Task: estimate the LDA on r2SCAN+rVV10 geometries result for free-standing GeO2(100) (α-PbO2-type parent phase, Pbcn, No. 60, thickness of 6 cation layers) (top and bottom surfaces each with 3 H2O added per 25 Å², Miller indices of the 4.3 × 5.3 × 4.8 Å cell) (remark: not checked against measurements; some molecules are loosely bound and turn easily; sensitive to the arrangement of H).
Answer: size of the vacuum-level shift from one face to the other 0.09 eV

Q: What does r²SCAN give for a Zn atom (bonded to 4 O and 1 H; to 4 O without the defect; 1.78 Å from the defect) at interstitial H (charge -1; as H on metal; nearest metals Zn at 1.7 Å, Zn at 1.8 Å, Zn at 2.8 Å, Zn at 3.3 Å and Zn at 3.4 Å) in amorphous oxide of Ga and Zn in the atomic ratio 1:5 (remark: not checked against measurements; a learned potential made the glass; usually not the lowest form at this charge; without the cell's charged background, about 0.2 eV higher per unit of positive charge; with the core hole its sign may differ)?
A: The Zn 1s XPS binding energy shift (initial-state approximation) referenced to the mean of all Zn sites in the defect-free film is -0.02 eV and the Zn 1s binding energy shift in the initial-state approximation, relative to the same atom without the defect is -0.19 eV.

Task: estimate the HSE06 ΔSCF result for an Al atom (bonded to 5 O at 1.77 to 2.04 Å; 2.6 Å from the defect's centre; 2.0 Å into the amorphous Al2O3 from the interface) at an O vacancy with added 2 H (charge 0; 0.2 Å into the Si from the interface) in a stack of Al2O3/Si(001) (remark: atoms' shifts narrowly missed their lab check; one small model of the interface; includes a wider rearrangement of the stack; the frozen core made Al's shifts 12% off in test molecules).
Answer: ΔBE (Al 2p, same atom, with defect minus without) 0.08 eV

Q: What does RPBE//rev-vdW-DF2 give for the reaction Al(CH3CH(CH2)CH3)2* → Al(CH3CH(CH2)CH3)* + CH3CH(CH2)CH3* on Al-terminated Ni2Al3(10-11) (remark: the saddle has no imaginary mode on a rigid slab; the top lies below the separated reactants or products)?
A: The E_TS − E_IS, with the adsorbed reactant as initial state is -0.02 eV.

Q: What does r2SCAN + Kubo-Greenwood on PBEsol geometries give for randomly distributed Al vacancies in Ni5Al3 [Cmmm, No. 65] (17% of Al sites or 6.2 defects per 100 total sites, initial magnetic moments parallel, no phonons, isotropic average) (remark: this functional tends to overestimate metals' moments)?
A: The spin-resolved residual resistivity for spin aligned with the starting magnetization is 140 μΩ·cm and the spin-resolved residual resistivity for spin opposite to the starting magnetization is 180 μΩ·cm.

Q: What does r2SCAN on r2SCAN+rVV10 geometries give for a surface O atom (bonded to H and Si, and to Zn of the adsorbate; donating an H bond to O; 1.2 Å below the adsorbate-free surface's top heavy atom) beside the adsorbed product of the step O-H* + O-ZnMe* → (O)2Zn* + CH4 (earlier: ZnMe2 binds at O-H and loses Me as CH4) on non-crystalline SiO2 carrying 4.1 OH per nm² of surface (surface concentration Γ = 0.69 nm⁻²) (remark: one small patch, and a learned potential made the glass; the surface is metastable, as it has a lower form; the product may have lower forms)?
A: The ground-state q_Bader(O) is -1.48 e and the final-state partial charge on O from Bader analysis, including the charge of the core hole is -0.88 e.

Task: estimate the r²SCAN result for a complex of an oxygen vacancy and hydrogen at an interstitial site in wurtzite beryllium oxide [P63mc, No. 186] (charge state -3) (remark: such values missed their lab check, which had only other elements; functionals differ on Be's initial-state shifts).
Answer: initial-state ΔE_B(Be 1s) w.r.t. perfect crystal (one atom at r = 2.7 Å from defect center, higher-valued of 2 site types at this r) -1.62 eV, initial-state chemical shift of the beryllium 1s binding energy for one atom 2.8 Å from the centre of the defect, referenced to the perfect lattice -2.55 eV and initial-state chemical shift of the beryllium 1s binding energy for one atom 2.9 Å from the centre of the defect, referenced to the perfect lattice -1.92 eV

Task: estimate the DD-r2SCAN result for a complex of a hafnium-for-lanthanum substitution and a lanthanum vacancy in A-lanthana (energetically preferred configuration in each charge state) (remark: not checked against measurements).
Answer: defect relaxation volume for q = 0 4.0 Å3, dE_f/dε for biaxial strain in the (001) plane, tension positive, q = 0 -84 meV/%, rate of change of the formation energy with uniaxial-stress tensile strain along [100], q = 0, lowest value over orientations -24 meV/% and dE_f/dε for uniaxial stress ∥ [100] (ε > 0 in tension, q = 0, max. over orientations) -11 meV/%

Q: What does LAK on r2SCAN geometries give for an In atom (neighbours O at 2.09, 2.09, 2.25 and 2.34 Å; H at 1.74 Å; nearest metal Zn at 3.03 Å; 1.74 Å from the defect) at two interstitial H from a split H2 (charge 0; as one H on metal and a hydroxyl; the metals nearest to either H are In at 1.7 Å, Zn at 2.4 Å, Zn at 2.4 Å, In at 2.8 Å and Zn at 3.4 Å) in amorphous InGaZnO4 of low density (4.75 g/cm³) (remark: such values missed their lab check, which had only other elements; a learned potential made the glass; the structure isn't a minimum in HSE06)?
A: The C_Q(¹¹⁵In) is -358 MHz and the η_Q is 0.69.

Task: estimate the r2SCAN+rVV10 result for cation–anion codoped Pca2₁ ZrO2 (Al on 6.25% of cation sites, Cl on 3.12% of anion sites) (zero stress, one Zr30Al2O62Cl2 special quasirandom structure (SQS)).
Answer: effective coordination number (ECN) of Al 5.3, average length of bonds to Al 1.926 Å, effective coordination number (ECN) of Zr 6.4, average length of bonds to Zr 2.138 Å, effective coordination number (ECN) of O 3.2 and average length of bonds to O 2.120 Å

Task: estimate the r2SCAN on HSE06 geometries result for W on Hf's site next to a vacancy of O in HfZrO4 [Pc] (polar orthorhombic phase, Hf and Zr in alternate (001) planes, charge +1, spin 1/2, on the O site with 2 Hf and 2 Zr at a mean 2.19 Å, about C1 symmetry, nucleus: Zr with 6 O at 2.03 to 2.34 Å, 3.35 Å from the atom with the most spin) (remark: hardly checked against measurements for such a metal; the isotropic part is numerically unsure by about 3 MHz; the isotropic part lacks core polarization; in a test radical the isotropic part was over 25% off the all-electron value).
Answer: ⁹¹Zr isotropic hyperfine coupling constant 6.67 MHz

Q: What does LC-ωPBE-D3(BJ)/SMD//B3LYP-D4 give for H3O⁺-mediated hydrolytic cleavage of the Si–Si bond in the silicon model cluster SiF3-SiH3 in aqueous acid (3 added explicit waters, c(etchant) = 1 mol/L, along the associative path) (remark: this method missed its lab check; the change with temperature is unreliable; probably too high, as the hydronium must stay beside the bond)?
A: The log10 of the Eyring rate constant per bond (s⁻¹) at 80 °C and 1 M etchant is -16.2 and the log10 of the Eyring rate constant per bond (s⁻¹) at 160 °C and 1 M etchant is -12.7.

Task: estimate the rev-vdW-DF2 result for SiH2I2* → SiHI2* + H*, Co/Si-terminated CoSi(100), 2.6 acac nm⁻² precoverage (1.56 nm² cell, acac: acetylacetonate).
Answer: Si–H distance in the transition state, breaking bond 2.65 Å, ν‡ (magnitude of the imaginary frequency, fixed slab) 342 cm⁻¹, net atomic Bader charges summed over the adsorbate in the transition state -0.33 e and ZPE correction to E_a,fwd -0.05 eV

Q: What does rev-vdW-DF2 give for acetylacetonate adsorbed on Ir(100) (1.86 nm² cell, acac: acetylacetonate)?
A: The eΦ at an adsorbate coverage of 0.5 per nm² is 5.33 eV, the mean Bader partial charge summed over each adsorbate, at 0.5 adsorbates per square nanometer is -0.67 e, the eΦ at an adsorbate coverage of 1.1 per nm² is 4.98 eV, the mean Bader partial charge summed over each adsorbate, at 1.1 adsorbates per square nanometer is -0.70 e, the eΦ at an adsorbate coverage of 1.6 per nm² is 4.69 eV and the mean Bader partial charge summed over each adsorbate, at 1.6 adsorbates per square nanometer is -0.73 e.

Q: What does r²SCAN give for a Zn atom (bonded to 5 O; 3.70 Å from the defect) at interstitial H (charge +1; as a hydroxyl; nearest metals Ga at 2.6 Å, Ga at 2.6 Å, In at 2.7 Å, Zn at 2.8 Å and Ga at 2.8 Å) in amorphous In-Ga-Zn oxide (In:Ga:Zn = 2:3:1) (remark: not checked against measurements; a learned potential made the glass; includes a lasting rearrangement of the glass; without the cell's charged background, about 0.2 eV higher per unit of positive charge; with the core hole its sign may differ)?
A: The Zn 1s XPS binding energy shift (initial-state approximation) referenced to the mean of all Zn sites in the defect-free film is 0.17 eV and the Zn 1s binding energy shift in the initial-state approximation, relative to the same atom without the defect is -0.03 eV.

Task: estimate the r²SCAN result for Y on Al's site next to interstitial O in α-Al2O3 [R-3c] (charge 0, atom: O with 1 O at 1.43 Å and 3 Al at 1.85 to 1.97 Å, bonded to the defect's own O).
Answer: O Bader charge q (ground state) -0.96 e and shift in the QTAIM atomic charge of O from its value in the defect-free crystal 0.71 e

Task: estimate the BEEF-vdW on rev-vdW-DF2 geometries result for an ordered monolayer of the sulfonic acid C12H26O3S (R-SO3H → RSO3* + H*, R = dodecyl, H* on a surface anion) on clean rutile TiO2 (110) surface (areal density 3.49 nm⁻², 2-molecule supercell) (remark: this kind of calculation missed its lab check; sensitive to the slab's thickness; such changes were mostly too negative).
Answer: work function change upon coating (vacuum level shift, no band bending) -0.79 eV

Task: estimate the RPBE + harmonic transition-state theory on rescaled r2SCAN geometries and vibrations result for diffusion of interstitial iodine in tantalum carbide [Fm-3m, No. 225] (I on the C sublattice in equilibrium, displaced C ejected, ambient 1 bar of I2, dilute-limit, compound formation neglected) (remark: not checked against measurements; the small cell strains the interstitial, raising its energy; the small cell strains the saddle, raising its energy; a lower path may have been missed).
Answer: base-10 logarithm of the permeability in atoms per meter per second at 100 °C -240.6, base-10 logarithm of the permeability in atoms per meter per second at 400 °C -125.7 and base-10 logarithm of the permeability in atoms per meter per second at 800 °C -72.3

Task: estimate the PBEsol on HSE06 geometries result for a complex of antisite carbon on the silicon sublattice and a vanadium-for-silicon substitution in 4H-silicon carbide (4H, q = 0, S = 1/2, Si(k)–Si(k) sites, approx. C1 symmetry).
Answer: sum of C atomic spin populations 0.02 electrons, sum of Si atomic spin populations 0.09 electrons and sum of V atomic spin populations 0.89 electrons

Task: estimate the PBE0-D3(BJ) on r2SCAN+rVV10 geometries result for the reaction Si-C + HBr → Si-Br + H-C of one molecule with one Si-C bond in amorphous SiOCN with 11 at.% H (Si40O40N18C10H14 model) (via the lowest-energy TS located among the bonds studied) (remark: barely checked against measurements; the glass is a bond-switching model; probably about 0.2 eV too low, to judge by coupled cluster on molecules).
Answer: activation energy relative to the molecule's lowest-energy state next to the bond 1.13 eV

Q: What does rev-vdW-DF2 give for the dissociation of adsorbed CH2CH(CH2)O into adsorbed CH2CH(CH)O and H on Pt(111) (remark: not checked against measurements)?
A: The energy change of the surface reaction, each species adsorbed on its own is 0.55 eV.

Task: estimate the HSE06-D3(BJ)//r2SCAN+rVV10 result for the reaction O-H* + SnBr4 → O-SnBr3* + HBr (first ligand exchange) on hydroxylated monoclinic HfO2(-111), with 2.3 terminal OH and 2.3 bridging OH per nm² (1.31 nm² cell).
Answer: calculated gap between the highest occupied and lowest unoccupied levels of the unreacted thin slab (surface states included) 5.93 eV, E_HOMO (slab, vs. vacuum, before reaction) -7.75 eV, energy of the slab's lowest unoccupied state relative to the vacuum level before reaction -1.82 eV, calculated gap between the highest occupied and lowest unoccupied levels of the reacted thin slab (surface states included, any gaseous product removed) 4.28 eV, highest occupied level of the slab relative to the vacuum level after the reaction and removal of any gaseous product -7.90 eV and energy of the slab's lowest unoccupied state relative to the vacuum level after reaction and removal of any gas-phase product -3.62 eV

Q: What does PBEsol + harmonic transition-state theory on rescaled r2SCAN geometries and vibrations give for diffusion of interstitial helium in pentatitanium trisilicide [P63/mcm, No. 193] (fastest direction: [001]) (remark: not checked against measurements)?
A: The base-10 logarithm of the diffusivity D (m²/s) at 100 °C is -10.4, the base-10 logarithm of the diffusivity D (m²/s) at 400 °C is -7.8, the base-10 logarithm of the diffusivity D (m²/s) at 800 °C is -6.6, the apparent activation energy of the diffusion coefficient at 400 °C is 0.43 eV and the log10 of the diffusion pre-exponential factor D_0 (m²/s) at 400 °C is -4.6.

Task: estimate the PBEsol on rescaled r2SCAN geometries result for a single Ar atom inserted into amorphous Ru50Ta50 (averaged over structural models, ZPE neglected) (remark: not checked against measurements; a site's energy may be too low, if the glass itself settled; a most stable site has a host atom moved to another place, and a lower one may have been missed; the chain of hops may not join up in DFT; for H in metallic glasses such barriers are mostly above the measured ones; a learned potential made the glass).
Answer: diffusion activation energy E_D 2.57 eV

Q: What does r2SCAN+rVV10 give for titanium-doped Hf0.5Zr0.5O2 in the polar Pca2_1 phase, Ti on 12.5% of cation sites ((111)-oriented film, ε = +2% (biaxial), one Hf14Zr14Ti4O64 special quasirandom structure, monodomain, x1 along the long cell axis, x3 along P referenced to fluorite) (remark: not checked against measurements)?
A: The effective thin-film piezoelectric coefficient d33,f (substrate-clamped, along the surface normal) is -4.52 pm/V.

Q: What does PBEsol ΔSCF on r2SCAN+rVV10 geometries give for a surface Al atom (bonded to 3 N and F; 1.8 Å below the adsorbate-free surface's top heavy atom) beside intact adsorbed HCl on AlN(0001), with three F for every four top Al atoms (coverage 1.00 per nm²) (remark: its lab check passed, but had no case like this; the slab has an unscreened polarization field; the slab's own field lowers the top's lines by roughly 0.55 eV against the substrate's; its calibration, in a metal, may not carry over; at best metastable, as a reacted form is lower; a bond of the surface opens)?
A: The Al 2p3/2 binding energy (referenced to the vacuum level of the adsorbate-free surface, calibrated to one measured line) is 80.92 eV.

Q: What does ωB97M-V//r2SCAN+rVV10 give for the reaction PH3(g) → PH2* + H* (dissociative adsorption) at two neighbouring top atoms (bare C and bare C) on otherwise H-covered diamond(111) (0.88 nm² cell) (remark: r2SCAN+rVV10 missed its lab check on barriers; a spin crossing wasn't calculated; a structure isn't fully relaxed; its electronic state is in doubt)?
A: The transition-state energy relative to the separated reactants is -0.17 eV.

Q: What does r²SCAN give for an O atom (bonded to 3 In and 1 Ga; 3.91 Å from the defect) at an O vacancy holding two H (charge +2; as one H on metal and a hydroxyl; the missing O was bonded to 2 In and 2 Ga; nearest metals Ga at 2.0 Å, In at 2.3 Å, Ga at 2.3 Å, In at 3.0 Å and In at 3.3 Å) in amorphous In-Ga oxide (In:Ga = 1:1) (remark: such values missed their lab check; a learned potential made the glass)?
A: The ¹⁷O quadrupole coupling C_Q (eQV_zz/h) is -2.55 MHz and the η_Q is 0.42.

Q: What does r2SCAN+rVV10 give for the reaction N(surface) + H2O(g) + 1/2 H2(g) → O(surface) + NH3(g) on initially clean NbN(100) after O-for-N substitution at 1.3 nm⁻² (simulation cell with a 0.78 nm² cross-section parallel to the surface) (remark: not checked against measurements; a rebuilt layer, which a real surface needn't reach)?
A: The avg. reaction energy, zero to current coverage is -0.27 eV.

Q: What does LAK on r2SCAN geometries give for an O atom (bonded to 3 Ga at 1.80 to 1.91 Å) in amorphous oxide of Ga and Zn in the atomic ratio 5:1 (pristine, quenched model 7) (remark: such values missed their lab check; a learned potential made the glass)?
A: The ¹⁷O quadrupole coupling C_Q (eQV_zz/h) is 4.57 MHz.

Task: estimate the rev-vdW-DF2 result for NiCl2* → NiCl* + Cl* on Ni-precovered Ni/Si-terminated NiSi(111) (7.8 Ni/nm²) (1.16 nm² of surface per periodic cell) (remark: this method missed its lab check on clean surfaces' barriers; the barrier may be too high, as the path starts above the reactants' lowest state; the saddle has no imaginary mode on a rigid slab; the clean surface's value is doubtful).
Answer: TS energy shift, covered minus clean surface, gas-referenced -0.27 eV

Task: estimate the PBEsol result for diffusion of the pair of substitutional W and a vacancy on Ti sites in bulk C54 TiSi2 (remark: not checked against measurements).
Answer: energy barrier for migration 5.50 eV